We ran HISS on ordered Mg<sub>3.75</sub>Hg<sub>0.25</sub>In (P4/mmm, #123) and found that its band gap calculated with HISS is 0.00 eV. As measured, Tl4SiS4 (phase not stated) has a band gap of 2.2 eV. We ran HISS on Tl<sub>4</sub>SiS<sub>4</sub> (Cc, #9) and found that its band gap calculated with HISS is 2.73 eV and its computed HISS minimum direct gap minus fundamental gap is 0.31 eV.